HfSi₃O₈ [Fmm2] by PBE (remark: doubtful) → harmonic average of the effective mass of holes over crystal directions 1.876 m_e
MgZn3O4 [Pm], at 6 GPa by MACE-MPA-0 (machine-learned potential) → V/N 12 Å3/atom
Ca₃VAl₅ [P6₃/mmc] by PBE → highest spin moment of any atom 2.350 Bohr magnetons
Mo2ReS5Se, sheet, -2% uniaxial strain along a shortest lattice vector by PBE → near-Fermi-level density of states (DOS, window half-width ≈ 0.2 eV) 0.480 states/eV per atom, E_strain 4.100 meV/atom, uniaxial stress (tension positive) -1.990 N/m
silver tantalate (AgTaO₃) [R3̄c] by vdW-DF → bulk modulus 165 GPa
Pd₃Ni₃GeSi₂ [P6̄], under an applied pressure of 16 GPa by r2SCAN → near-Fermi-level density of states (DOS, window half-width ≈ 0.2 eV) 0.220 states/eV per atom
Cd₃SeTe₂ [P3̄m1] by PBEsol → near-Fermi-level density of states (DOS, window half-width ≈ 0.2 eV) 0.339 states/eV per atom
MnFe₂Co [Pmmm] by r2SCAN → calculated band gap 0.0 eV